Q: What does HSE give for As on Si's site next to In on Si's site in diamond cubic Si (Fd-3m)?
A: The binding energy for As_Si⁺¹ + In_Si⁻¹ → (As_Si–In_Si)⁰ (positive = bound) is 0.81 eV.